First-principles data

Lu<sub>0.5</sub>Sr<sub>0.5</sub>O<sub>0.91</sub>N<sub>0.23</sub>–4H-SiC interface
functional: DFT-r2SCAN
remark: a learned potential made the glass
gate dielectric density: 6.421 g/cm³
ε<sub>∞</sub> of the gate dielectric: 3.838

amorphous Hf0.6Al0.4O1.8 on GaSb
functional: DFT-r2SCAN
remark: a learned potential made the glass; this method failed its lab check
gate dielectric density: 6.799 g/cm³
ε<sub>∞</sub> of the gate dielectric: 3.499

amorphous In0.9P0.1O1.6 on Si
functional: DFT-r2SCAN
remark: a learned potential made the glass; this method failed its lab check
gate dielectric density: 6.199 g/cm³
ε<sub>∞</sub> of the gate dielectric: 4.118

amorphous Pr0.9Sc0.1O1.5 on monolayer MoS2
functional: DFT-r2SCAN
remark: a learned potential made the glass; this method failed its lab check
gate dielectric density: 5.990 g/cm³
ε<sub>∞</sub> of the gate dielectric: 4.099

Ho<sub>0.7</sub>Si<sub>0.3</sub>O<sub>1.41</sub>N<sub>0.16</sub>–Ge interface
functional: DFT-r2SCAN
remark: a learned potential made the glass; this method failed its lab check
gate dielectric density: 6.866 g/cm³
ε<sub>∞</sub> of the gate dielectric: 3.485

Hf<sub>0.7</sub>Ga<sub>0.3</sub>O<sub>1.85</sub>–Ga<sub>2</sub>AsP interface
functional: DFT-r2SCAN
remark: a learned potential made the glass; this method failed its lab check
gate dielectric density: 7.637 g/cm³
ε<sub>∞</sub> of the gate dielectric: 3.803

Si<sub>x</sub>Zr<sub>1−x</sub>O<sub>2</sub> (x = 0.8)–GaN interface
functional: DFT-r2SCAN
remark: a learned potential made the glass
gate dielectric density: 2.627 g/cm³
ε<sub>∞</sub> of the gate dielectric: 2.398

Al<sub>2</sub>Hf<sub>2</sub>O<sub>7</sub>–InAs interface
functional: DFT-r2SCAN
remark: a learned potential made the glass; this method failed its lab check
gate dielectric density: 6.537 g/cm³
ε<sub>∞</sub> of the gate dielectric: 3.517

amorphous Si0.8Mg0.2O1.8 on 4H-SiC
functional: DFT-r2SCAN
remark: a learned potential made the glass
gate dielectric density: 2.245 g/cm³
ε<sub>∞</sub> of the gate dielectric: 2.160

Ba<sub>0.6</sub>Ta<sub>0.4</sub>O<sub>1.6</sub>–MoSe<sub>2</sub> monolayer interface
functional: DFT-r2SCAN
remark: a learned potential made the glass; this method failed its lab check
gate dielectric density: 5.960 g/cm³
ε<sub>∞</sub> of the gate dielectric: 3.233

amorphous Zr0.7Y0.3O1.85 on 4H-SiC
functional: DFT-r2SCAN
remark: a learned potential made the glass
gate dielectric density: 5.162 g/cm³
ε<sub>∞</sub> of the gate dielectric: 4.233

amorphous Ge0.8B0.2O1.9 on 4H-SiC
functional: DFT-r2SCAN
remark: a learned potential made the glass
gate dielectric density: 3.270 g/cm³
ε<sub>∞</sub> of the gate dielectric: 2.429

amorphous La0.9Sr0.1O1.45 on GaN
functional: DFT-r2SCAN
remark: a learned potential made the glass
gate dielectric density: 5.622 g/cm³
ε<sub>∞</sub> of the gate dielectric: 3.920

Ga<sub>2</sub>Si<sub>2</sub>O<sub>7</sub>–GaN interface
functional: DFT-r2SCAN
remark: a learned potential made the glass
gate dielectric density: 3.171 g/cm³
ε<sub>∞</sub> of the gate dielectric: 2.478

B<sub>0.8</sub>Al<sub>0.2</sub>O<sub>1.5</sub>–WS<sub>2</sub> monolayer interface
functional: DFT-r2SCAN
remark: a learned potential made the glass; this method failed its lab check
gate dielectric density: 1.843 g/cm³
ε<sub>∞</sub> of the gate dielectric: 2.093

In<sub>0.6</sub>Y<sub>0.4</sub>O<sub>0.91</sub>N<sub>0.39</sub>–GaAs interface
functional: DFT-r2SCAN
remark: a learned potential made the glass; this method failed its lab check
gate dielectric density: 5.823 g/cm³
ε<sub>∞</sub> of the gate dielectric: 5.106

Si<sub>0.8</sub>Sr<sub>0.2</sub>O<sub>1.8</sub>–3C-SiC interface
functional: DFT-r2SCAN
remark: a learned potential made the glass; this method failed its lab check
gate dielectric density: 2.600 g/cm³
ε<sub>∞</sub> of the gate dielectric: 2.250

Sr<sub>0.6</sub>Hf<sub>0.4</sub>O<sub>1.4</sub>–SiGe interface
functional: DFT-r2SCAN
remark: a learned potential made the glass; this method failed its lab check
gate dielectric density: 6.041 g/cm³
ε<sub>∞</sub> of the gate dielectric: 3.359

Y<sub>0.9</sub>Ge<sub>0.1</sub>O<sub>1.55</sub>–4H-SiC interface
functional: DFT-r2SCAN
remark: a learned potential made the glass
gate dielectric density: 4.911 g/cm³
ε<sub>∞</sub> of the gate dielectric: 3.689

amorphous P0.8Y0.2O2.3 on GaN
functional: DFT-r2SCAN
remark: a learned potential made the glass
gate dielectric density: 2.424 g/cm³
ε<sub>∞</sub> of the gate dielectric: 2.179

Sn<sub>0.8</sub>Al<sub>0.2</sub>O<sub>1.9</sub>–4H-SiC interface
functional: DFT-r2SCAN
remark: a learned potential made the glass
gate dielectric density: 5.718 g/cm³
ε<sub>∞</sub> of the gate dielectric: 3.851

Mg<sub>0.8</sub>Sc<sub>0.2</sub>O<sub>1.1</sub>–Si interface
functional: DFT-r2SCAN
remark: a learned potential made the glass; this method failed its lab check
gate dielectric density: 3.149 g/cm³
ε<sub>∞</sub> of the gate dielectric: 3.181

amorphous AlTaO4 on InP
functional: DFT-r2SCAN
remark: a learned potential made the glass; this method failed its lab check
gate dielectric density: 5.260 g/cm³
ε<sub>∞</sub> of the gate dielectric: 3.216

amorphous Be0.5Hf0.5O0.91N0.39 on Si
functional: DFT-r2SCAN
remark: a learned potential made the glass; this method failed its lab check
gate dielectric density: 7.289 g/cm³
ε<sub>∞</sub> of the gate dielectric: 4.401

Zr<sub>0.9</sub>Mg<sub>0.1</sub>O<sub>1.9</sub>–MoS<sub>2</sub> monolayer interface
functional: DFT-r2SCAN
remark: a learned potential made the glass; this method failed its lab check
gate dielectric density: 5.199 g/cm³
ε<sub>∞</sub> of the gate dielectric: 4.479

In<sub>0.8</sub>Ti<sub>0.2</sub>O<sub>1.6</sub>–GaN interface
functional: DFT-r2SCAN
remark: a learned potential made the glass
gate dielectric density: 5.986 g/cm³
ε<sub>∞</sub> of the gate dielectric: 4.390

AlLuO<sub>3</sub>–SiGe interface
functional: DFT-r2SCAN
remark: a learned potential made the glass; this method failed its lab check
gate dielectric density: 6.543 g/cm³
ε<sub>∞</sub> of the gate dielectric: 3.216

amorphous AlLaO3 on GaN
functional: DFT-r2SCAN
remark: a learned potential made the glass
gate dielectric density: 4.780 g/cm³
ε<sub>∞</sub> of the gate dielectric: 3.421

Sc<sub>0.6</sub>Zr<sub>0.4</sub>O<sub>1.7</sub>–4H-SiC interface
functional: DFT-r2SCAN
remark: a learned potential made the glass
gate dielectric density: 4.376 g/cm³
ε<sub>∞</sub> of the gate dielectric: 4.329

amorphous HfO2 on Si
functional: DFT-r2SCAN
remark: a learned potential made the glass; this method failed its lab check
gate dielectric density: 8.912 g/cm³
ε<sub>∞</sub> of the gate dielectric: 4.128

B<sub>0.7</sub>Ca<sub>0.3</sub>O<sub>1.35</sub>–GaN interface
functional: DFT-r2SCAN
remark: a learned potential made the glass
gate dielectric density: 2.065 g/cm³
ε<sub>∞</sub> of the gate dielectric: 2.259

Be<sub>0.8</sub>Ti<sub>0.2</sub>O<sub>1.03</sub>N<sub>0.11</sub>–GaN interface
functional: DFT-r2SCAN
remark: a learned potential made the glass
gate dielectric density: 2.688 g/cm³
ε<sub>∞</sub> of the gate dielectric: 3.389